DFT results

When Zn2Pb3S5 (R-3m, no. 166) is calculated with rev-vdW-DF2 (remark: doubtful: the gap is so narrow that the bands may be inverted), the average electron effective mass is 0.22 m₀. We ran vdW-DF2 on IrYH6 (R-3m, no. 166) (remark: doubtful) and found that its average electron effective mass is 0.79 m₀. When HfIn2N2 (R-3m, no. 166) is calculated with HSE06+D3(BJ) (remark: doubtful: the gap is so narrow that the bands may be inverted), the average electron effective mass is 0.27 m₀. When BiTl2YSe2S2 (P2/m, no. 10) is calculated with DFT (PBEsol), the average electron effective mass is 0.17 m₀. We ran hybrid DFT (HSE06) on Mg4HgSTe4 (R3m, no. 160) and found that its average electron effective mass is 0.15 m₀. When Ag2NaKTe2 (P-3m1, no. 164) is calculated with DFT (LDA) (remark: doubtful: the gap is so narrow that the bands may be inverted), the average electron effective mass is 0.04 m₀. When RuLuKH6 (F-43m, no. 216) is calculated with DFT (r2SCAN), the average electron effective mass is 0.71 m₀. We ran EV93 on MgCdO2 (R3m) and found that its average electron effective mass is 0.26 m₀. We ran r2SCAN+rVV10 on Zn3MgTeS2Se (Amm2, no. 38) and found that its average electron effective mass is 0.17 m₀. When Cd5SSe3Te (Imm2, no. 44) is calculated with DFT (r2SCAN), the average electron effective mass is 0.10 m₀. We ran SCAN+rVV10 on Cd6TeSe5 (Cm, no. 8) and found that its average electron effective mass is 0.08 m₀. When Zn4Ca2S2TeSe3 (C2, no. 5) is calculated with DFT (LDA), the average electron effective mass is 0.15 m₀. We ran MS1 on Sr3Na3AsSb2 (P-62m, no. 189) and found that its average electron effective mass is 0.21 m₀. We ran MN15-L on NaBC (P-6m2) (remark: doubtful: the gap is so narrow that the bands may be inverted) and found that its average electron effective mass is 0.36 m₀. We ran DFT (PBEsol) on Rb4SeTe (R-3m) and found that its average electron effective mass is 0.30 m₀. We ran DFT (r2SCAN) on yttrium tantalate (P4/nbm, no. 125) and found that its average electron effective mass is 3.18 m₀. We ran r2SCAN+D3(BJ) on ordered Ba0.75Sr0.25O2 (Immm, no. 71) and found that its average electron effective mass is 0.60 m₀. When GaAlK2S4 (C2, no. 5) is calculated with PBEsol+SOC, the average electron effective mass is 0.34 m₀. We ran MGGAC on SbInS3 (P21/m, no. 11) and found that its average electron effective mass is 0.37 m₀. We ran BLYP on LiHfRhPb (F-43m) and found that its average electron effective mass is 0.73 m₀. We ran hybrid DFT (HSE06) on CaRb2F4 (I4/mmm, no. 139) and found that its average electron effective mass is 0.53 m₀. We ran r2SCAN+D3(BJ) on Bi4As2Se3 (P-3m1, no. 164) and found that its average electron effective mass is 0.11 m₀. We ran DFT (PBEsol) on Zn4S2SeTe (Cm, no. 8) and found that its average electron effective mass is 0.13 m₀. We ran DFT (LDA) on Ga2SSe2 (Imm2) and found that its average electron effective mass is 0.14 m₀. We ran DFT (r2SCAN) on magnesium boron nitride (P63/m, no. 176) and found that its average electron effective mass is 0.33 m₀. We ran r2SCAN+rVV10 on Ca2MnO3 (P-3m1) and found that its average electron effective mass is 0.66 m₀. We ran DFT (r2SCAN) on PdHfGe (F-43m, no. 216) and found that its average electron effective mass is 0.66 m₀. When Mg2Cs2Si2O7 (P-31m, no. 162) is calculated with DFT (r2SCAN), the average electron effective mass is 0.40 m₀. When K2NaF3 (I4/mmm, no. 139) is calculated with DFT (LDA), the average electron effective mass is 0.53 m₀. We ran r2SCAN+rVV10 on CdMg3O2S2 (C2, no. 5) and found that its average electron effective mass is 0.26 m₀. We ran SCAN+rVV10 on ScGaAu2O6 (P2/m) (remark: doubtful) and found that its average electron effective mass is 4.21 m₀. We ran DFT (r2SCAN) on calcium metatantalate (C2/m, no. 12) and found that its average electron effective mass is 1.22 m₀.